{"compound": "SiH2I2 adsorbed on Si-terminated NbSi2(10-12) precovered with 5.2 I per nm²", "system": "1.53 nm² cell", "method": "rev-vdW-DF2", "remark": "this method missed its lab check on clean surfaces; the surface itself rearranges; an adsorbate has partly split; an adsorbed state may be short-lived; it may split as it lands; it binds differently on the clean surface", "change in adsorption energy from the clean surface (positive if weaker) [eV]": 0.86}
{"compound": "single Ga atom on unsupported 1H-phase MoSe2 monolayer with a pore left by removing one Mo and its full shell of six Se", "method": "HSE06+rVV10 on r2SCAN+rVV10 geometries", "remark": "the same calculation in r2SCAN+rVV10 missed its lab check; the empty opening is metastable", "binding energy (at its deepest site, against the free atom, positive if bound) [eV]": 5.40, "energy relative to an adatom on the pristine sheet (at its deepest site) [eV]": -4.05}
{"compound": "reaction CH* → C* + H* on Si-terminated tetragonal WSi2(112) precovered with 4.8 F per nm²", "system": "surface cell area 1.24 nm²", "method": "rev-vdW-DF2", "remark": "not checked against measurements; the surface itself rearranges", "reaction energy (each species adsorbed separately) [eV]": 1.14}
{"compound": "SiO2 on 4H-SiC(11-20)", "system": "O atom (bonded to 2 Si at 1.61 Å with an angle of 164°; 2.0 Å from the defect's centre; 4.1 Å into the amorphous SiO2 from the interface) at an O vacancy (charge 0; 4.4 Å into the amorphous SiO2 from the interface) in a stack", "method": "PBEsol ΔSCF on HSE06 geometries", "remark": "atoms' shifts narrowly missed their lab check; one small model of the interface", "core-level O 1s binding-energy shift (relative to the same atom without the defect) [eV]": -0.03, "initial-state part of the O 1s shift (relative to the same atom without the defect) [eV]": 0.13, "final-state (screening) part of the O 1s shift (relative to the same atom without the defect) [eV]": -0.16}
{"compound": "BN", "space_group": "F-43m", "system": "recoil event initiated on the boron sublattice, single 35.7 eV recoil event in a 184-atom cell at 0 K, 4-fold N coordination, launched ~3° from [100] and 53° from the vector to a bonded neighbour, initial line of flight passing 0.2 Å from the B atom 3.6 Å ahead", "method": "r2SCAN molecular dynamics", "potential energy over the perfect crystal's (at 2.23 fs) [eV]": 4.27, "potential energy over the perfect crystal's (at 3.14 fs) [eV]": 6.90, "potential energy over the perfect crystal's (at 4.56 fs) [eV]": 9.59, "potential energy over the perfect crystal's (at 7.15 fs) [eV]": 11.65, "potential energy over the perfect crystal's (at 10.5 fs) [eV]": 16.89, "potential energy over the perfect crystal's (at 15.46 fs) [eV]": 22.96}
{"compound": "magnesium cadmium telluride Mg3CdTe4", "space_group": "P-43m", "system": "arsenic in an interstitial position, atomically ordered alloy", "method": "r2SCAN+rVV10 with HSE06 band edges", "remark": "a lower state may be missing; spin-orbit coupling matters here, and is left out; a charge may not be stable; the host's gap may be too narrow", "transition level above valence band (+1/0) [eV]": 1.38, "transition level below conduction band (+1/0) [eV]": 1.37, "transition level above valence band (0/-1) [eV]": 1.45, "transition level below conduction band (0/-1) [eV]": 1.31}
{"compound": "a Ga vacancy near the interface of pseudomorphic Al0.5Ga0.5N on GaN(0001)", "system": "1.6 Å into the Al0.5Ga0.5N from interface 1, the Ga face, (0001), of GaN against Al0.5Ga0.5N, at a site bonded to 4 N", "method": "HSE06", "remark": "one site in one model; this method missed its lab check", "vertical level above valence band of GaN (charge 0 to -1) [eV]": 1.99, "relaxation energy after the vertical transition (charge 0 to -1) [eV]": 0.63, "vertical level above valence band of GaN (charge -1 to 0) [eV]": 0.82, "relaxation energy after the vertical transition (charge -1 to 0) [eV]": 0.55, "mass-weighted displacement ΔQ between the charge states (0/-1) [amu^½ Å]": 1.9}
{"compound": "intermetallic AuAl2", "space_group": "Fm-3m", "method": "PBEsol on rescaled r2SCAN geometries", "remark": "not checked against measurements", "bulk ballistic conductance per area at 300 K (along [1-10]) [×10¹⁵ S/m²]": 0.717}